With HSE06+SOC, we obtain for p-type transport in monoclinic As2 Ba2 O8 Pd1 (C2/m, no. 12) (remark: The holes are so heavy that they may hop rather than move in bands, which the calculation assumes) a S at carrier concentration 1e+18 cm⁻³ and T = 300 K of 757 μV K⁻¹, a S at carrier concentration 1e+19 cm⁻³ and T = 300 K of 559 μV K⁻¹, a S at carrier concentration 1e+20 cm⁻³ and T = 300 K of 360 μV K⁻¹ and a S at carrier concentration 1e+21 cm⁻³ and T = 300 K of 153 μV K⁻¹.
With r2SCAN+SOC, we obtain for electrons as charge carriers in rhombohedral Hf1 O6 Sr4 (R-3c, no. 167) a S at carrier concentration 1e+18 cm⁻³ and T = 300 K of -700 μV K⁻¹, a S at carrier concentration 1e+19 cm⁻³ and T = 300 K of -502 μV K⁻¹, a S at carrier concentration 1e+20 cm⁻³ and T = 300 K of -303 μV K⁻¹ and a S at carrier concentration 1e+21 cm⁻³ and T = 300 K of -110 μV K⁻¹.
With HSE06+SOC, we obtain for p-type transport in orthorhombic thallium cadmium chloride (TlCdCl<sub>3</sub>) (Pnma, no. 62) a S at carrier concentration 1e+18 cm⁻³ and T = 300 K of 591 μV K⁻¹, a S at carrier concentration 1e+19 cm⁻³ and T = 300 K of 392 μV K⁻¹, a S at carrier concentration 1e+20 cm⁻³ and T = 300 K of 195 μV K⁻¹ and a S at carrier concentration 1e+21 cm⁻³ and T = 300 K of 38 μV K⁻¹.
With r2SCAN+SOC, we obtain for electrons in W3MoS8 (P-6m2) (remark: The undoped crystal's own electrons and holes change the coefficient by 10 μV/K or more up to 10¹⁸ per cm³ at 900 K, and the second set's often at heavier doping and lower temperature too. Those values hang on the gap, and on giving electrons and holes the same relaxation time. r2SCAN usually makes a gap too narrow) a S at carrier concentration 1e+18 cm⁻³ and T = 300 K of -503 μV K⁻¹, a S at carrier concentration 1e+19 cm⁻³ and T = 300 K of -307 μV K⁻¹, a S at carrier concentration 1e+20 cm⁻³ and T = 300 K of -139 μV K⁻¹ and a S at carrier concentration 1e+21 cm⁻³ and T = 300 K of -56 μV K⁻¹.